First-principles data

According to hybrid DFT (HSE06), Pd at the Hf position in ordered Hf0.5Zr0.5O2 in #65 (remark: a further charge may be stable) has a highest stable charge of 0.00 e and a lowest stable charge of -4 e. At the DFT (PBEsol) level, an adsorbed iron cluster of 5 atoms on clean RuO2(110) (most stable of the structures adsorbed flat) (remark: the slab's magnetism may be an artefact) shows a shortest Fe-Fe distance within the cluster of 2.30 Å, a shortest distance to a surface O atom of 1.84 Å, a net Bader charge on the cluster of 3.16 e, a net Hirshfeld spin moment on the cluster of 15.0 μB and an adhesion energy against the free cluster frozen in this shape (positive if bound) of 13.28 eV.